We ran r²SCAN on Au2GeSTe2 (space group P3m1, #156) and found that its density of states within about 0.2 eV of the Fermi level is 0.463 states/eV per atom.